DFT results

When cubic P1 Sr2 [No. 227] is calculated with DFT-PBEsol, the density of electronic states g(E) within roughly 0.4 eV on either side of the Fermi level is 0.493 states/eV per atom, the modulus of rigidity (Hill average) is 10.29 GPa, the VRH Young's modulus is 26.35 GPa, the elastic modulus C11 is 29.60 GPa, the elastic modulus C12 is 15.17 GPa and the elastic modulus C44 is 13.06 GPa.
We ran DFT-PBEsol on tetragonal Mg1 Pd2 Y1 [No. 123] and found that its density of electronic states g(E) within roughly 0.4 eV on either side of the Fermi level is 0.419 states/eV per atom.